Computed values

Mo(110) surface with a 1/2 ML (2×1) oxygen overlayer in threefold sites, surface O atom (bonded to 3 Mo, and to Si of the adsorbate; 0.3 Å above the adsorbate-free surface's top heavy atom) beside reacted SiMe3(OMe) (split into C3H9Si (on O) and CH3O (on Mo)), θ = 0.89 nm⁻²; r²SCAN on r²SCAN+rVV10 geometries (remark: other products may be lower); Bader charge of O (ground state) -1.43 e; Bader charge of O (with the core hole, counting its charge) -0.91 e
hawleyite (CdS), carbon at an interstitial site; DFT-HSE06 (remark: a lower state may be missing; this method missed its lab check); lowest stable charge 0.00 e
amorphous Al2O3 on an amorphous SiO2 substrate, Si atom (bonded to 4 O at 1.58 to 1.78 Å; 2.9 Å from the defect's centre; 0.5 Å into the amorphous SiO2 from the interface) at an O vacancy (charge +2; 1.7 Å into the amorphous SiO2 from the interface) in a stack; DFT-HSE06 (remark: one small model of the interface; atoms move off their sites; not converged with the cell's size); intrinsic-atomic-orbital (IAO) charge of Si (ground state) 1.79 e
gaseous MoClBr2, name: dibromochloromolybdenum; ωB97M-V//ωB97X-D3(BJ); Mo 4d share of the extra electron's orbital in the relaxed anion 64 %; Br 4p share of the extra electron's orbital in the relaxed anion 22 %; Cl 3p share of the extra electron's orbital in the relaxed anion 10 %; share of the extra electron's orbital in the relaxed anion that lies outside the free atoms' occupied shells 4 %; root-mean-square radius of the extra electron's orbital in the relaxed anion 1.8 Å
amorphous In-Ga-Zn oxide (In:Ga:Zn = 2:1:1), O atom (neighbours Zn at 1.86 Å (which has 3 O), In at 2.21 Å (6 O), In at 2.22 Å (5 O), In at 2.29 Å (5 O); 2.74 Å from the defect) at an O vacancy (charge +1; the missing O was bonded to 3 In and 1 Zn; nearest metals In at 2.0 Å, Zn at 2.1 Å, In at 2.3 Å, In at 2.3 Å and In at 3.7 Å); DFT-r2SCAN (remark: a learned potential made the glass; it may ionize in a larger cell; this form is never the stable one in HSE06); net s spin on the atom (in its PAW sphere) 0.008 electrons; net p spin on the atom (in its PAW sphere) 0.046 electrons
amorphous SiO2 with 4.1 OH per nm², TiBr4 adsorbed, 1.45 nm² cell; r²SCAN+rVV10 (remark: not checked against measurements; one patch of a glass that a learned potential made; the reference surface relaxed to a lower form; the slab has a lower form); molecular adsorption energy (negative if bound) -0.75 eV
2H-MoS2 in P6_3/mmc, hexagonal, phosphorus-hydrogen pair (P_S–H_i), 2H polytype, at the measured lattice, charge 0, atom: Mo with 1 P at 2.37 Å and 5 S at 2.40 to 2.42 Å, 2.4 Å from the defect; PBEsol ΔSCF on r²SCAN geometries (remark: such values missed their lab check, which had only other elements); core-level Mo 3d binding-energy shift (relative to the perfect crystal) -0.20 eV
EtSH adsorbed on fluorinated β-Ga2O3(010), with 2.9 terminal F and 8.7 bridging F per nm², adsorbed without dissociation, 0.73/nm²; HSE06-D3//r²SCAN+rVV10 (remark: not checked against measurements; the surface is metastable, as it has a lower form; a bond of the surface opens); adsorption energy (negative if bound) -1.69 eV
gaseous TaCl(OEt), name: chloro(ethoxo)tantalum; ωB97X-D3(BJ) (remark: a ground state's spin is unsure); Ta-Cl distance 2.300 Å; Ta-O distance 1.843 Å; Cl-Ta-O angle 175 degrees
low-density amorphous InGaZnO4 (4.75 g/cm³), O atom (of a hydroxyl; neighbours Zn at 1.91 Å (which has 4 O), In at 2.26 Å (4 O); H at 0.977 Å; 0.98 Å from the defect) at interstitial H (charge -1; as a hydroxyl; nearest metals Zn at 2.3 Å, Ga at 2.3 Å, In at 2.6 Å, In at 2.8 Å and In at 2.8 Å); r²SCAN ΔSCF (remark: a learned potential made the glass; it may ionize in a larger cell; metals trap two of the electrons, and in HSE06 such forms are almost never as stable as charge +1; includes a lasting rearrangement of the glass; without the cell's charged background, about 0.2 eV higher per unit of positive charge); core-level O 1s binding-energy shift (relative to its element's mean in the defect-free film) -0.10 eV
Al + Ta system (two neutral atoms in free space), spin treatment: unrestricted, state: lowest found; scalar-relativistic r²SCAN; expectation value of S² (0.6 Å apart) 2.14; expectation value of S² (0.7 Å apart) 2.04; expectation value of S² (0.8 Å apart) 2.02; expectation value of S² (0.9 Å apart) 2.02; expectation value of S² (1 Å apart) 2.12; expectation value of S² (1.1 Å apart) 2.09
gaseous Mo(OH)⁺, quintet, cation of: hydroxomolybdenum; ωB97X-D3(BJ); harmonic wavenumber (mode 1 of 3 in ascending order) 577 cm-1; harmonic wavenumber (mode 2 of 3 in ascending order) 775 cm-1; harmonic wavenumber (mode 3 of 3 in ascending order) 3844 cm-1